DFT results

bare amorphous InGaZnO4, Zn atom (bonded to 2 C, and to O and Zn of the surface) of intact adsorbed ZnEt2, coverage 0.86 per nm² by r2SCAN ΔSCF on r2SCAN+rVV10 geometries (remark: its lab check passed, but had no case like this; one small patch, and a learned potential made the glass; its calibration, in a metal, may not carry over; at best metastable, as a reacted form is lower) => zinc 2p3/2 ionisation energy referred to the adsorbate-free surface's vacuum level after calibration against a single measured line 1027.97 eV